Crystal, Space group, System, Theory, Remark, Energy of formation [eV]
ordered W0.25Mo0.75S1.75Te0.25, "Pm, monoclinic", "neutral sulfur vacancy (site 7 of 7), 24-atom supercell, elemental reference states", rVV10, -, 3.22
NbTeBr3, "P2/c, monoclinic", "neutral bromine vacancy (site 1 of 3), 40-atom supercell, elemental reference states", PET-OMat-S+D3(BJ) (machine-learned potential), -, 2.52
haydeeite (MgH6Cu3O6Cl2), -, "neutral antisite magnesium on the copper sublattice, 36-atom supercell, elemental reference states", HSE06, doubtful: it includes the strain energy of another functional's geometry, -4.08
Ga2AlP3 (gallium aluminum phosphide), "P-4m2, tetragonal", "neutral antisite aluminum on the gallium sublattice (site 2 of 3), 48-atom supercell, elemental reference states", LDA, doubtful: it includes the strain energy of another functional's geometry, -0.40
Ta2NbMo3, P4/mmm, "neutral Ta vacancy, 24-atom cell, from the pure elements", HSE06, doubtful: it includes the strain energy of another functional's geometry, 5.52
Au-Cu-Sn compound AuCu3Sn4, "P-3m1, trigonal", "neutral tin vacancy (site 2 of 4), 48-atom supercell, elemental reference states", PBEsol, -, 1.86
Nb-V-Mo compound NbVMo2, "Fm-3m, cubic", "neutral niobium vacancy, 32-atom supercell, elemental reference states", MS1, doubtful: it includes the strain energy of another functional's geometry, 3.87
ordered W0.25Mo0.75Se1.25Te0.75, "Pm, monoclinic", "neutral selenium vacancy (site 3 of 5), 24-atom supercell, elemental reference states", r2SCAN, doubtful: it includes the strain energy of another functional's geometry, 3.22
SnGe5, P3m1, "neutral Ge vacancy (site 7 of 10), 48-atom cell, Sn-rich", PBEsol, -, 2.32
ordered In0.5Al0.5Se, "R3m, rhombohedral", "neutral selenium vacancy (site 2 of 2), 28-atom supercell, elemental reference states", WC, doubtful: it includes the strain energy of another functional's geometry, 2.52
Au-Cu-Sn compound AuCuSn2, "P1, triclinic", "neutral copper interstitial, 24-atom supercell, elemental reference states", PET-MAD-S 1.6 (machine-learned potential), -, 0.16
NaBe4As3 (sodium beryllium arsenide), "R-3m, rhombohedral", "neutral oxygen in an interstitial position, 32-atom supercell, elemental reference states", r2SCAN, -, -2.26
CaPtAs (calcium platinum arsenide), "P-6m2, hexagonal", "neutral antisite platinum on the arsenic sublattice, 24-atom supercell, elemental reference states", AM05, doubtful: it includes the strain energy of another functional's geometry, 1.80
CaGe2, P-3m1, "neutral Ca vacancy (8-fold site), 36-atom cell, Ge-rich", r2SCAN, -, 1.12
SrPtWO6, P312, "neutral He interstitial, 27-atom cell, from the pure elements", HSE06, -, 0.51
MgCd2SnO4 (magnesium cadmium tin oxide), "Amm2, orthorhombic", "neutral antisite cadmium on the magnesium sublattice, 32-atom supercell, elemental reference states", LDA, doubtful: it includes the strain energy of another functional's geometry, 3.20